Calculated properties

- Y5BiTe5 in C2/m: r²SCAN+rVV10 interband ε2 at 0.5 eV 12, interband ε2 at 0.75 eV 7.8, interband ε2 at 1 eV 2.7, interband ε2 at 1.25 eV 1.3, interband ε2 at 1.5 eV 0.88, interband ε2 at 2 eV 3.0
- MnCuAu in I4mm: r²SCAN interband ε2 at 3 eV 9.7, interband ε2 at 5 eV 6.3